Simulation summary

When an antiparallel bilayer of HfSe2 in AbC CbA stacking (under a vertical pressure of 1 GPa, sites lettered from the bottom, anions in capitals) is calculated with optB86b-vdW (remark: not checked against measurements; sensitive to the choice of valence shells), the energy (enthalpy) change on going from AbC AcB to this stacking is 105.05 meV per unit cell and the interlayer spacing d (between the facing atomic planes) is 3.467 Å.
When a molybdenum interstitial defect (Mo_i) in indium antimonide is calculated with DD-RSH-CAM (remark: this charge state isn't settled), the shortest Mo–Sb separation, defect charge +1 is 2.88 Å.
When beryllium replacing gallium (BeGa) in gallium nitride (overall spin moment 1 μB when the defect charge is 0, 0 μB when it is -1) is calculated with HSE06 (remark: this level is far from its measurements), the generalized coordinate change ΔQ, charge states 0/-1 is 2.79 amu^½ Å and the maximum atomic displacement between charge states 0 and -1 is 0.44 Å.
When a pair made of chlorine replacing oxygen and the zirconium vacancy (ClO–VZr) in monoclinic zirconia (charge -3, on the O site with 3 Zr at 2.05 to 2.16 Å, atom: O with 2 Zr at 1.92 to 2.00 Å, 2.2 Å from the defect) is calculated with HSE06 ΔSCF on r²SCAN geometries (remark: such values missed their lab check), the O 1s binding energy shift with respect to the corresponding site in the pristine bulk is -1.37 eV and the O 1s core-level binding energy shift relative to the average over O sites in the perfect crystal is -1.62 eV.
When gaseous Ge(NMe2)⁻ (triplet, anion of: (dimethylamido)germanium) is calculated with r²SCAN-D4//ωB97X-D3(BJ) (remark: the singlet is spin-contaminated, so the true gap may differ much; a ground state's spin is unsure), the ΔE(triplet → singlet) excluding zero-point energy is 0.16 eV.
When gaseous SnH2(OMe)⁺ (singlet, cation of: dihydrido(methoxo)tin) is calculated with ωB97X-D3(BJ), the central atom–ligand distance d(Sn–H) is 1.678 Å, the Sn–O distance is 1.878 Å, the bond angle ∠(H–Sn–H) is 132 deg, the smallest angle between Sn–H and Sn–O bonds at the same Sn atom is 112 deg and the largest H–Sn–O bond angle is 116 deg.
We ran r²SCAN+rVV10 on rescaled rev-vdW-DF2 geometries on B in place of one Si atom 2.1 Å below the Sc-terminated ScSi(010) surface (axes c < a < b) (remark: the same calculation in rev-vdW-DF2 missed its lab check on pure metals; run without spin, though it may be magnetic; reference state: run without spin, though it may be magnetic) and found that its segregation energy relative to the equivalent site 5.4 Å below the surface (negative if this site is favored) is -0.03 eV.
We ran DLPNO-CCSD(T)/CBS//B3LYP-D4 plus ωB97M-V/SMD solvation on the aqueous HF + Si(OH)3(OIn(OH)2(H2O)) reaction that gives Si(OH)4 + InF(OH)2(H2O) (1 mol dm⁻³ in pure water, undissociated forms, no explicit solvent) (remark: checked against only a few measurements; the continuum hydrates HF too weakly) and found that its Gibbs free energy change for the reaction at 25 °C is -26.1 kJ mol⁻¹.
We ran LAK on r²SCAN geometries on an O atom (bonded to 3 In and 1 Ga; 2.88 Å from the defect) at an O vacancy (charge +2; the missing O was bonded to 2 In and 2 Ga; nearest metals In at 2.2 Å, Ga at 2.2 Å, Ga at 2.3 Å, In at 2.4 Å and In at 3.0 Å) in amorphous phase of In-Ga-Zn-O with 3:2:1 cation stoichiometry (remark: such values missed their lab check; a learned potential made the glass; includes a lasting rearrangement of the glass) and found that its ¹⁷O C_Q is 1.92 MHz.
We ran RPBE//r²SCAN+rVV10 on the reaction Ru(chd)(CO)3 → Ru(chd)(CO)2* + CO* (Ru(chd)(CO)3 = tricarbonyl(1,3-cyclohexadiene)ruthenium) on W (110), bare (simulation cell cross-section 1.13 nm²) (remark: r2SCAN+rVV10 missed its lab check on barriers) and found that its activation energy from the adsorbed state is 0.36 eV and its transition-state energy relative to the separated reactants is -2.02 eV.
We ran HSE06 on r²SCAN geometries on an O atom (bonded to 2 Ga and 2 Zn; to 2 Ga and 1 Zn without the defect; 3.89 Å from the defect) at interstitial H (charge -1; as H on metal; nearest metals Ga at 1.6 Å, Ga at 2.2 Å, Ga at 3.0 Å, Zn at 3.1 Å and Zn at 3.3 Å) in amorphous Ga-Zn-O with Ga:Zn = 1:1 (remark: such values missed their lab check; a learned potential made the glass; usually not the lowest form at this charge; the sign means little, as η is near 1) and found that its ¹⁷O C_Q is -1.60 MHz.
We ran RPBE//rev-vdW-DF2 on the dissociation of adsorbed CH3CHCH2 into adsorbed CH2CHCH2 and H on Ir(111) and found that its activation barrier relative to the adsorbed reactant is 0.69 eV and its transition-state energy referenced to the vapour-phase reactant is 0.32 eV.
When Mo(C6H6)2 adsorbed on a full inhibitor layer of aniline (bound by aniline + OH* → C6H6N* + H2O; 4.5 per nm²) on amorphous Al2O3 with 7.2 OH/nm² (cell footprint 1.11 nm², gas pressure set to 10 Pa) is calculated with transition-state theory on HSE06-D3(BJ)//r²SCAN+rVV10 (remark: not checked against measurements; a structure isn't fully relaxed; one patch of a glass that a learned potential made; the slab has a lower form; with estimated vibrations), the log₁₀ of the equilibrium fractional surface coverage of the undissociated molecule at 250 °C, reactions excluded is -7.4.
When the formation of GaC6H16N(g) from 1/2 Ga2(NiPr2)2H4(s) (molecular solid in C2/c, primitive cell of 2 formula units, assumed to pack like the corresponding aluminum compound) is calculated with rev-vdW-DF2 (remark: this method missed its lab check on differences between like compounds; this functional's sublimation energies depend on the pseudopotentials), the sublimation energy at 0 K without ZPE is 123.2 kJ mol⁻¹ and the ΔH_subl at T = 298 K is 116.6 kJ mol⁻¹.
We ran HSE06 on an In atom (bonded to 5 O at 2.06 to 2.16 Å; 2.6 Å from the defect's centre; 3.2 Å into the amorphous In3GaZn2O8 from the interface) at N on O's site with added H (charge +2; 1.6 Å into the amorphous In3GaZn2O8 from the interface) in a stack of all-amorphous HfO2-on-In3GaZn2O8 stack (remark: one small model of the interface; includes a wider rearrangement of the stack; a lower structure may be missing) and found that its ground-state In partial charge from intrinsic atomic orbitals is 1.21 e.
We ran ωB97X-D3(BJ) on gaseous SnCl3(NCO)⁺ (doublet, cation of: trichloro(isocyanato)tin) and found that its central atom–ligand distance d(Sn–Cl) is 2.235 Å, its Sn–N distance is 2.213 Å, its smallest ∠(Cl–Sn–Cl) is 117 deg, its θ_max(Cl–Sn–Cl) is 118 deg, its smallest angle between Sn–Cl and Sn–N bonds at the same Sn atom is 95 deg and its largest Cl–Sn–N bond angle is 101 deg.